Crystal & System & Method & Remark & ¹¹⁵In nuclear quadrupole coupling constant [MHz] & EFG asymmetry parameter η & Atomic spin population (Voronoi partitioning) [electrons] & s contribution to the site's PAW-sphere spin magnetisation [electrons] & Atomic p spin population ρp (PAW sphere) [electrons] \\
\hline
bixbyite In2O3 & defect pair of F at an interstitial site and Mg replacing In (F_i–Mg_In), charge -1, spin 1/2, on the In site with 6 O at a mean 2.18 Å, about C1 symmetry, nucleus: In with 6 O at 2.15 to 2.28 Å and 1 F at 2.16 Å, 2.18 Å from the atom with the most spin & hybrid DFT (HSE06) & a lower, rearranged state exists & -104 & 0.86 & -0.005 & -0.003 & -0.005 \\